Crystal	Space group	System	Functional	Remark	Result
La$_{3}$Co	Pnma	-	r2SCAN+rVV10	-	DOS near E$_{F}$ (about ±0.4 eV) 1.036 states/eV per atom
Y$_{3}$PtAl$_{3}$Si$_{2}$	P-62m	neutral yttrium-site vacancy ($\mathrm{V_{Y}}$), 27-atom cell	TM	-	DOS near E$_{F}$ (about ±0.4 eV) 0.338 states/eV per atom
Mn$_{2}$FeCo	I-4m2	-	PBEsol	doubtful	DOS near E$_{F}$ (about ±0.4 eV) 1.121 states/eV per atom; near-E$_{F}$ spin polarization 7.33 %; maximum site-projected spin moment 1.736 μB
blue gold (AuIn$_{2}$)	-	substitutional gadolinium on the indium site ($\mathrm{Gd_{In}}$), 1 in 16	PBEsol	doubtful	DOS near E$_{F}$ (about ±0.4 eV) 0.497 states/eV per atom
Fe6Ga2B	P-62m	-	LDA	-	DOS near E$_{F}$ (about ±0.4 eV) 0.831 states/eV per atom; near-E$_{F}$ spin polarization -20.05 %; maximum site-projected spin moment 2.115 μB; MAE per atom (> 0 for easy axis) -0.103 meV per atom; K$_{u}$ -1.566 MJ/m³; μ$_{orb}$ of the most magnetic element 0.041 μB
Sr2PtPd3	R-3m	-	BEEF-vdW	-	DOS near E$_{F}$ (about ±0.4 eV) 0.453 states/eV per atom
Y$_{6}$AlTe$_{2}$	P-62m	neutral yttrium self-interstitial ($\mathrm{Y_{i}}$), 27-atom cell	r2SCAN	-	DOS near E$_{F}$ (about ±0.4 eV) 0.963 states/eV per atom
MgNbIrNi	F-43m	substitutional ruthenium on the iridium site ($\mathrm{Ru_{Ir}}$), 1 in 8	AM05	-	DOS near E$_{F}$ (about ±0.4 eV) 0.865 states/eV per atom
Au$_{3}$Ag$_{2}$In$_{3}$	C2/m	-	HSE06	-	DOS near E$_{F}$ (about ±0.4 eV) 0.263 states/eV per atom
Ti$_{2}$CuSn	P4/mmm	neutral tin-site vacancy ($\mathrm{V_{Sn}}$), 32-atom cell	SOGGA11	-	DOS near E$_{F}$ (about ±0.4 eV) 1.116 states/eV per atom
Nb$_{3}$V$_{2}$Tl	Cmmm	-	r2SCAN-L	-	DOS near E$_{F}$ (about ±0.4 eV) 0.972 states/eV per atom
Si$_{5}$C	P2/m	-	HISS	-	DOS near E$_{F}$ (about ±0.4 eV) 0.027 states/eV per atom
titanium monosulfide	P-6m2	substitutional chlorine on the sulfur site ($\mathrm{Cl_{S}}$), 1 in 27	r2SCAN	-	DOS near E$_{F}$ (about ±0.4 eV) 0.283 states/eV per atom
BaPd$_{5}$	P6/mmm	-	HSE12	-	DOS near E$_{F}$ (about ±0.4 eV) 0.552 states/eV per atom
VMo$_{7}$	R-3m	-	HISS	-	DOS near E$_{F}$ (about ±0.4 eV) 0.378 states/eV per atom
CaMg$_{2}$Ir	Cmcm	-	PBEsol	-	DOS near E$_{F}$ (about ±0.4 eV) 0.431 states/eV per atom
InSb-IV	Cmcm	-	MS1	-	DOS near E$_{F}$ (about ±0.4 eV) 0.371 states/eV per atom
Ta$_{6}$Ru$_{7}$	R-3m	neutral ruthenium-site vacancy ($\mathrm{V_{Ru}}$) (6-fold site), 52-atom cell	HSE06	-	DOS near E$_{F}$ (about ±0.4 eV) 0.849 states/eV per atom
In$_{3}$Te$_{4}$	R-3m	substitutional palladium on the indium site ($\mathrm{Pd_{In}}$) (site 1 of 2), 1 in 12	HSE06	-	DOS near E$_{F}$ (about ±0.4 eV) 0.241 states/eV per atom
Fe$_{6}$Si	R-3m	substitutional cobalt on the iron site ($\mathrm{Co_{Fe}}$) (next to 8 Fe), 1 in 24	r2SCAN+rVV10	-	DOS near E$_{F}$ (about ±0.4 eV) 0.577 states/eV per atom; near-E$_{F}$ spin polarization -36.49 %; total spin moment per cell 58.83 μB; maximum site-projected spin moment 2.736 μB
Rh7Al	Fm-3m	-	LDA	-	DOS near E$_{F}$ (about ±0.4 eV) 1.019 states/eV per atom
CdCu$_{5}$As$_{2}$S$_{6}$Se$_{2}$	Pm	far pair	r2SCAN	-	DOS near E$_{F}$ (about ±0.4 eV) 0.286 states/eV per atom; energy of the pair relative to the two isolated defects -0.151 eV
La2Rh4GaSn3	C222	-	PBEsol	-	DOS near E$_{F}$ (about ±0.4 eV) 0.700 states/eV per atom
K2OsBr6	Fm-3m	-	LAK	-	DOS near E$_{F}$ (about ±0.4 eV) 0.406 states/eV per atom; near-E$_{F}$ spin polarization -99.99 %; maximum site-projected spin moment 1.663 μB